Computed values

SnTeS4 (P-1), P-1 order with 58% unlike pairs; PBE0; computed energy band gap 2.18 eV
CoAl$_6$Ge$_2$ (P$\bar{6}$); PBEsol; computed energy band gap 0.00 eV
Ba$_2$Sb$_3$AsP$_2$ (P1); PBEsol; computed energy band gap 0.00 eV
CoPtNi$_3$Al$_5$ (I4mm), -1.5% biaxial strain in the (001) plane; PBEsol; computed energy band gap 0.00 eV
Ba$_3$BiAs$_4$ (Immm), +0.75% uniaxial strain along [001]; rVV10; computed energy band gap 0.00 eV
V$_5$Mo$_4$ (P$\bar{3}$m1); r2SCAN; computed energy band gap 0.00 eV
KSbSeTe (R3m); MN12-SX; computed energy band gap 1.44 eV
In$_8$P$_3$Sb$_5$ (Cm), Cm order with 42% unlike pairs; r2SCAN50; computed energy band gap 2.32 eV